First-principles data

Within r2SCAN, SiO2 (P41212) (α-cristobalite structure, in tension along [110], other stresses relaxed) (remark: the structure may change to another form before the highest stress; on a k-mesh that may miss the band edges; past the first instability in r2SCAN) is found to have a computed band gap (at 15% tensile strain) of 5.69 eV, a computed band gap (at 15.3% tensile strain) of 5.67 eV, a computed band gap (at 15.6% tensile strain) of 5.65 eV, a computed band gap (at 16.2% tensile strain) of 5.61 eV, a computed band gap (at 17.5% tensile strain) of 5.52 eV and a computed band gap (at 20% tensile strain) of 5.31 eV. Cleavage fracture on (010) planes in P (Cmce, orthorhombic) (black-phosphorus-type structure, axes a < c < b, cut between atomic planes 3.22 Å apart) was studied in r2SCAN+rVV10 (remark: on a k-mesh that may miss the band edges), where its computed band gap (at a rigid opening of 1.05 Å) equals 0.09 eV, its computed band gap (at a rigid opening of 1.4 Å) equals 0.13 eV, its computed band gap (at a rigid opening of 1.9 Å) equals 0.18 eV, its computed band gap (at a rigid opening of 2.6 Å) equals 0.23 eV and its computed band gap (at a rigid opening of 3.6 Å) equals 0.34 eV. Within HSE06 on r2SCAN geometries, Si₃N₄ (P31c, trigonal) (α-Si3N4-type structure, in tension along [0001], other stresses relaxed) (remark: on a coarse k-mesh that may miss the band edges) is found to have a band gap (at r2SCAN's highest stress) of 3.21 eV. Within r2SCAN, In₂O₃ (Ia3̄, cubic) (bixbyite-type structure, in tension along [111], other stresses relaxed) (remark: on a k-mesh that may miss the band edges) is found to have a computed band gap (at 0% tensile strain) of 1.65 eV, a computed band gap (at 1% tensile strain) of 1.63 eV, a computed band gap (at 2.5% tensile strain) of 1.59 eV, a computed band gap (at 5% tensile strain) of 1.50 eV, a computed band gap (at 7.5% tensile strain) of 1.41 eV and a computed band gap (at 10% tensile strain) of 1.33 eV. Within r2SCAN, cleavage on the (10-14) plane of SiC (P63mc) (4H polytype, cut between atomic planes 0.16 Å apart, with Si outermost on one side and C on the other) (remark: may depend on the slab's thickness; on a k-mesh that may miss the band edges) is found to have a computed band gap (rigidly separated, far apart) of 0.00 eV. InAs (F4̄3m, cubic) (in shear on (111) along [11-2], other stresses relaxed) was studied in r2SCAN (remark: on a k-mesh that may miss the band edges), where its computed band gap (at 0% shear strain) equals 0.00 eV, its computed band gap (at 1.4% shear strain) equals 0.00 eV, its computed band gap (at 3.5% shear strain) equals 0.00 eV, its computed band gap (at 7% shear strain) equals 0.13 eV, its computed band gap (at 10.5% shear strain) equals 0.16 eV and its computed band gap (at 14% shear strain) equals 0.17 eV. Within r2SCAN, BaSnO₃ (Pm3̄m, cubic) (cubic perovskite structure, in tension along [100], other stresses relaxed) (remark: past the first instability in r2SCAN; on a coarse k-mesh that may miss the band edges) is found to have a band gap (at r2SCAN's highest stress) of 0.29 eV. Within HSE06 on r2SCAN geometries, GeTe (R3m) (polar rhombohedral structure, in tension along [10-1-1], other stresses relaxed) (remark: on a coarse k-mesh that may miss the band edges) is found to have a band gap (at r2SCAN's highest stress) of 0.62 eV. A free-standing 0.65 nm diameter [110] nanowire of Pt2Si (I4/mmm) (12 atoms per repeat, as Pt8Si4) was studied in PBEsol on rescaled r2SCAN geometries (remark: partly reconstructed from the ideal cut), where its computed band gap equals 0.03 eV. Within HSE06 on r2SCAN geometries, Si (P6₃/mmc, hexagonal) (hexagonal-diamond structure, in tension along [10-10], other stresses relaxed) (remark: on a coarse k-mesh that may miss the band edges) is found to have a band gap (at r2SCAN's highest stress) of 0.00 eV. Within HSE06 on r2SCAN geometries, BeTe (F-43m) (in shear on (111) along [11-2], other stresses relaxed) (remark: on a coarse k-mesh that may miss the band edges) is found to have a band gap (at r2SCAN's highest stress) of 0.54 eV. Cleavage through a sheet of interstitial H in the (01-12) plane of Al2O3 (R-3c) (corundum-type structure, 2.05 H per nm² or 1 per 2 primitive cells of the plane, neutral cell, cut between atomic planes 1.35 Å apart, with O outermost on both sides) was studied in r2SCAN (remark: on a k-mesh that may miss the band edges), where its computed band gap (rigidly separated, far apart) equals 2.15 eV.